DFT results

Q: What does DFT (r2SCAN) give for Au2 Pd3 Zn1 [Cmmm, orthorhombic]?
A: The absorption of a small sphere in water (400 to 700 nm) is 20 μm²/μm³ and the absorption of a small sphere in water (700 to 1350 nm) is 4.4 μm²/μm³.

Task: estimate the r2SCAN+U+rVV10 result for CuIBr [P21/c].
Answer: absorption of a small sphere in water (400 to 700 nm) 30 μm²/μm³ and absorption of a small sphere in water (700 to 1350 nm) 4.5 μm²/μm³

Q: What does DFT (r2SCAN) give for Mg2 Pd2 Rh1 Zn5 [P4/mbm, tetragonal]?
A: The absorption of a small sphere in water (400 to 700 nm) is 18 μm²/μm³ and the absorption of a small sphere in water (700 to 1350 nm) is 7.1 μm²/μm³.

Task: estimate the DFT (r2SCAN) result for Ba2 Ca3 Si7 [P6̄2m, hexagonal].
Answer: absorption of a small sphere in water (400 to 700 nm) 10 μm²/μm³ and absorption of a small sphere in water (700 to 1350 nm) 6.7 μm²/μm³

Task: estimate the DFT (r2SCAN) result for Ni5 Th3 [P6̄2m, hexagonal].
Answer: absorption of a small sphere in water (400 to 700 nm) 12 μm²/μm³ and absorption of a small sphere in water (700 to 1350 nm) 5.0 μm²/μm³

Task: estimate the DFT (r2SCAN) result for Al4 Cu15 Si1 [P4/mmm, tetragonal].
Answer: absorption of a small sphere in water (400 to 700 nm) 24 μm²/μm³ and absorption of a small sphere in water (700 to 1350 nm) 1.6 μm²/μm³

Task: estimate the DFT (r2SCAN) result for Al4 Cu1 Rh1 Y2 [Amm2, orthorhombic].
Answer: absorption of a small sphere in water (400 to 700 nm) 18 μm²/μm³ and absorption of a small sphere in water (700 to 1350 nm) 5.0 μm²/μm³

Task: estimate the DFT (r2SCAN) result for Ca2 Mg1 Sr2 [I4/mmm, tetragonal].
Answer: absorption of a small sphere in water (400 to 700 nm) 58 μm²/μm³ and absorption of a small sphere in water (700 to 1350 nm) 6.5 μm²/μm³